crystal	case	theory	computed minimum direct band gap [eV]	lab value
zinc-blende beryllium selenide	(001)-plane biaxial strain: -2.25%	GW (G0W0@PBE)	5.868	unstrained BeSe (zincblende, F-43m): smallest direct gap 5.5 eV (direct gap at zone centre)